Computed values

Task: estimate the WC result for ZnCd3As4O14 [C2] (remark: doubtful: it includes the strain energy of another functional's geometry).
Answer: alloy formation enthalpy from the C2/c parent compounds Zn₂As₂O₇ and Cd₂As₂O₇ -4.243 meV/atom